DFT results

Task: estimate the DFT (r2SCAN) result for V4Mo3Sn in P4/mmm, no. 123.
Answer: elastic constant (C11) 326 GPa, elastic constant (C12) 164 GPa, elastic constant (C13) 152 GPa, elastic constant (C33) 323 GPa, elastic constant (C44) 73.6 GPa and elastic constant (C66) 107 GPa

Task: estimate the DFT (r2SCAN) result for La2Au3Al4Ge in P-4m2, no. 115.
Answer: plasma frequency 4.32 eV, rms Fermi velocity 6.51 ×10⁵ m/s, resistivity times mean free path 17.9 ×10⁻¹⁶ Ω m², lowest plasma frequency 2.95 eV, highest plasma frequency 4.86 eV and resistivity times mean free path along best axis 14.3 ×10⁻¹⁶ Ω m²

Q: What does r²SCAN+rVV10 give for Sr2LaYS4 in P2/m, no. 10?
A: The mean Bader charge (Sr) is 1.42 e, the mean Bader charge (La) is 1.64 e, the mean Bader charge (Y) is 1.84 e and the mean Bader charge (S) is -1.58 e.

Task: estimate the r²SCAN shifted to the HSE06 gap result for YBS3O12 in C2/c, no. 15.
Answer: onset of direct absorption at 1 per μm 7.64 eV, calculated onset above band gap 0.07 eV, onset of direct absorption at 10 per μm 8.03 eV, direct absorption at 589 nm 0.00 per μm and efficiency of an ideal solar cell 0.5 μm thick by direct absorption 0.0 %